Simulation summary

According to DFT-PBE, Cu2ZnB2S5 (space group C2221, no. 20) has a formation energy of -0.42 eV/atom. At the r²SCAN+rVV10 level, ordered Hg0.5Zn0.5F2 (space group I41/a, no. 88) shows a formation energy of -2.11 eV/atom. At the r²SCAN+rVV10 level, Ba2ScBi6 (space group Fm-3m, no. 225) shows a formation energy of -0.52 eV/atom. According to hybrid DFT (HSE06), U2O2Se (space group P-3m1, no. 164) has a formation energy of -3.03 eV/atom. At the DFT (r2SCAN) level, BeCN2 (space group I-4m2) shows a formation energy of -0.54 eV/atom. At the r²SCAN+rVV10 level, Ca3Si8P8Cl6 (space group P312, no. 149) shows a formation energy of -1.09 eV/atom. According to DFT (r2SCAN), IrO(OH) (space group Pmn21, no. 31) has a formation energy of -0.81 eV/atom. According to PBE0, RbAuF4 (space group I4/mcm, no. 140) has a formation energy of -1.85 eV/atom. At the r²SCAN+rVV10 level, Y2S3 (space group Fddd, no. 70) shows a formation energy of -2.40 eV/atom. When Y2S3 (P21/m) is measured, the formation enthalpy is -1180 kJ/mol (298 K). According to r²SCAN+rVV10, Eu2CuGaSn2 (space group P3m1, no. 156) has a formation energy of -0.60 eV/atom. According to hybrid DFT (HSE06), BiBAsO3(BO3) (space group R3, no. 146) has a formation energy of -1.76 eV/atom. According to hybrid DFT (HSE06), Ag3F2 (space group C2/m, no. 12) has a formation energy of -0.89 eV/atom.